- Ba3Au [Cmcm], H_i^{0} center, 24-atom supercell: MS-B86bl density of states within about 0.4 eV of the Fermi level 1.099 states/eV per atom
- Au5Cu [Amm2], (010) surface, t_film = 7.1 Å: HSE06 (remark: doubtful: it includes the strain energy of another functional's geometry) surface energy 1.04 J/m2
- Ti2Nb2In, thin film exposing the (010) face, ~11 Å thick, indexed on the ordered crystal's axes: HISS theoretical band gap 0.00 eV
- K6AsBi [P-6m2]: PBEsol (remark: without LO-TO splitting) highest zone-center phonon 138 cm-1
- MgZn5S5Te [P3m1], As_S center (site 5 of 5), 1 out of 15: r2SCAN+D4 (remark: doubtful) net spin moment of the cell 0.500 μB, largest spin moment on one atom 0.065 μB
- PdSe6Cl2 [P21/c], Te substituting for Cl, 12.5% Te: r2SCAN+D3(BJ) lattice constant a 4.296 Å, lattice constant b 8.533 Å, lattice constant c 13.01 Å, mean distance from the doped site to its nearest neighbour 2.574 Å, change in volume per atom 0.746 %
- Sc2MoGa5 [I4mm], (100) surface, t_film = 15.3 Å: r2SCAN+SOC work function 4.43 eV
- MgRuRhSi [F-43m], (110) surface, t_film = 6.3 Å: LDA (remark: doubtful: it includes the strain energy of another functional's geometry) surface energy 2.10 J/m2
- CaPdP [Amm2]: PET-OMat-S (machine-learned potential) volume 20.4 Å³/atom
- L12 Ag3In, Al_In center, 1 out of 8: HSE06 (remark: doubtful) density of states within about 0.4 eV of the Fermi level 0.281 states/eV per atom
- Sc5S6 [C2/m], (010) surface, t_film = 5.4 Å: r²SCAN theoretical band gap 0.00 eV
- Cd2HgZn3S6 [P3m1]: BEEF-vdW theoretical widest gap near the Fermi level 0.981 eV, theoretical gap between filled and empty levels 0.981 eV
- Ga2Mg5Bi [I4/mmm]: BEEF-vdW formation energy -0.06 eV/atom
- CaB2C2 [I4/mcm], (100) surface, 10.7 Å film: LDA ionization potential 5.41 eV
- Ti2ZnO [Cmcm], (001) surface, t_film = 10.3 Å: HSE06 theoretical band gap 0.00 eV
- NbCrW2Os12 [P3m1]: r²SCAN density of states within about 0.4 eV of the Fermi level 0.832 states/eV per atom, energy of mixing from NbWOs6 and CrWOs6 in the P-3m1 structure 9.413 meV/atom